SmAu2Si2 (I4/mmm) / DFT-HSE06 / electronic DOS in a window of about ±0.2 eV centered on the Fermi energy 0.385 states/eV per atom / spin polarisation near the Fermi level 40.48 % / largest local magnetic moment (spin contribution) 5.786 μ_B
monoclinic MoGa5 (C2/c), Sn dopant on a Ga site (SnGa) (10-fold site), 1 out of 30 / DFT-PBEsol / substitution energy 1.0 eV
monoclinic Hf2Au8Zn (C2/m) / DFT-r2SCAN / lattice constant a 8.112 Å / lattice constant b 12.73 Å / length of lattice vector c 4.721 Å
SrCu2As2 (P4/nmm), (100) surface, 10.6 Å film / DFT-r2SCAN / electronic DOS in a window of about ±0.2 eV centered on the Fermi energy 0.321 states/eV per atom
CdHg3ZnS5 (Cm), Ga substituting for Hg (site 3 of 3), 1 in 9 / r2SCAN+D3(BJ) (remark: doubtful) / substitution energy -0.8 eV
tetragonal Mo8CP3 (P422) / DFT-r2SCAN / electronic DOS in a window of about ±0.4 eV centered on the Fermi energy 0.673 states/eV per atom / mixing energy relative to Mo2P and Mo2C in the I4/mcm structure 43.90 meV atom⁻¹
ScIn7N8 (C2/m), O substituting for N (site 1 of 4), 1 in 16 / DFT-HSE06 / theoretical widest gap in the density of states around E_F 0.951 eV / theoretical highest occupied to lowest unoccupied eigenvalue gap 0.000 eV
orthorhombic Y2Ir3PdGa4 (C222), Co dopant on an Ir site (CoIr) (4-fold site), 1 out of 9 / mBEEF / electronic DOS in a window of about ±0.4 eV centered on the Fermi energy 0.523 states/eV per atom
monoclinic Ca3Mg2NbO6 (C2) / OFR2 (remark: doubtful: it includes the strain energy of another functional's geometry) / mixing energy relative to Mg5NbO6 and Ca5NbO6 in the C2/m structure 36.09 meV atom⁻¹
(10-10) rhombohedral Sc3Rh4Zn surface (R-3m), t_film = 5.1 Å / HISS (remark: doubtful: it includes the strain energy of another functional's geometry) / γ_surf 2.1 J m⁻²
(11-20) trigonal Ni3AuInBi surface (P3m1), t_film = 8.8 Å / MS-PBEl / electron work function 4.3 eV
Li2TlCl3 (Immm), (010) surface, 5.1 Å film / DFT-r2SCAN / ionization potential 7.2 eV
orthorhombic Mn3SnN (Cmcm) / DFT-HSE06 (remark: doubtful: it relaxed to a cell whose proportions differ from the given one's by over 8%) / theoretical energy gap 0.0 eV
orthorhombic Ti3HfCN3 (Amm2), neutral N vacancy defect (VN) (next to 1 Hf and 5 Ti), 32-site supercell, all Δμ = 0 relative to the elemental phases / DFT-PBEsol / formation energy 2.9 eV
(100) tetragonal Na2TlPS4 surface (I-42m), t_film = 7.0 Å / r2SCAN+rVV10 / ionization potential 6.0 eV
trigonal SrSbAsO6 (P312), neutral O interstitial (O_i), 27 atoms per supercell / DD-r2SCANH / theoretical widest gap in the density of states around E_F 6.016 eV / theoretical highest occupied to lowest unoccupied eigenvalue gap 6.016 eV